Calculated properties

DFT (r2SCAN) predicts that FeB-type titanium monosilicide (sheared by +3.38% between the [100] and [010] axes) has a nearest-neighbor distance averaged over all atoms of 2.456 Å, a min. Si–1NN distance of 2.380 Å and a d_max from Si to its first coordination shell of 2.753 Å.
DFT (r2SCAN) predicts that Zn2HgSe2Te (Cm) (+1.5% shear strain between [100] and [010]) has a nearest-neighbor distance averaged over all atoms of 2.536 Å, a min. Se–1NN distance of 2.458 Å and a d_max from Se to its first coordination shell of 2.626 Å.
DFT (r2SCAN) predicts that beta-Y2Si2O7 (C2/m) (+2% biaxial strain in the (001) plane, other dimensions held) has a nearest-neighbor distance averaged over all atoms of 1.756 Å, a min. Y–1NN distance of 2.279 Å and a d_max from Y to its first coordination shell of 2.364 Å.
DFT (r2SCAN) gives SnPdBaSi2 (I4mm, #107) (at the lattice parameters of BaPdGeSi2) a nearest-neighbor distance averaged over all atoms of 2.659 Å and an average nearest-neighbor distance at the 5-coordinate Sn site of 2.713 Å.
hybrid DFT (HSE06) gives K2NaBi (P63/mmc) (-3% biaxial strain in the (0001) plane, other dimensions held) a nearest-neighbor distance averaged over all atoms of 3.449 Å, a min. K–1NN distance of 3.690 Å and a d_max from K to its first coordination shell of 3.768 Å.
DFT (r2SCAN) predicts that Ta8CuRuRh2 (I4/mmm) (on the lattice of Zr8CuRuRh2) has a nearest-neighbor distance averaged over all atoms of 2.890 Å and an average nearest-neighbor distance at the 14-coordinate Ta site of 3.127 Å.
DFT (r2SCAN) gives AuPtTi6 (Pm-3, #200) (at the lattice parameters of Ti6PtIn) a nearest-neighbor distance averaged over all atoms of 2.608 Å and an average nearest-neighbor distance at the 12-coordinate Au site of 2.871 Å.
DFT (r2SCAN) gives GaScCO (R-3m, #166) (at the lattice parameters of ScAlCO) a nearest-neighbor distance averaged over all atoms of 2.027 Å and an average nearest-neighbor distance at the 4-coordinate Ga site of 1.994 Å.
DFT (r2SCAN) gives Cd2BeTe3 (P3m1, #156) (+2.4% (0001) biaxial strain, out-of-plane dimension fixed) a nearest-neighbor distance averaged over all atoms of 2.678 Å, a min. Cd–1NN distance of 2.825 Å and a d_max from Cd to its first coordination shell of 2.848 Å.
DFT (r2SCAN) predicts that Ga5P3Sb2 (I-4m2, #119) (at the lattice parameters of Al5P3Sb2) has a nearest-neighbor distance averaged over all atoms of 2.457 Å and an average nearest-neighbor distance at the 4-coordinate Ga site of 2.493 Å.
DFT (r2SCAN) gives double perovskite tricalcium tungstate (sheared by +1.5% between the [100] and [010] axes) a nearest-neighbor distance averaged over all atoms of 2.037 Å, a min. Ca–1NN distance of 2.251 Å and a d_max from Ca to its first coordination shell of 2.764 Å.
hybrid DFT (HSE06) gives Zn2HgCdS4 (I-4, #82) (at the lattice parameters of CdHgZn2Se4) a nearest-neighbor distance averaged over all atoms of 2.521 Å and an average nearest-neighbor distance at the 4-coordinate S site of 2.569 Å.